Task: estimate the r2SCAN result for sulvanite-type Cu3VTe4 (P-43m) (temperature: 300, doping: 20).
Answer: Fermi surface complexity factor at 300 K for an electron concentration of 10²⁰ cm⁻³ 4.1, ratio of the maximum n-type power factor along the best axis to the worst-axis power factor at the same carrier concentration and 300 K 1.0, complexity factor N_v*K* at a hole doping level of 10²⁰ cm⁻³ and T = 300 K 2.0 and peak σS² along the most favourable axis relative to σS² along the least favourable axis at equal p-type doping (300 K) 1.0

Q: What does r2SCAN give for BeGeAs₂ (I-42d) (temperature: 300, doping: 20)?
A: The Fermi surface complexity factor at 300 K for an electron concentration of 10²⁰ cm⁻³ is 1.8, the ratio of the maximum n-type power factor along the best axis to the worst-axis power factor at the same carrier concentration and 300 K is 2.1, the complexity factor N_v*K* at a hole doping level of 10²⁰ cm⁻³ and T = 300 K is 2.6 and the peak σS² along the most favourable axis relative to σS² along the least favourable axis at equal p-type doping (300 K) is 1.1.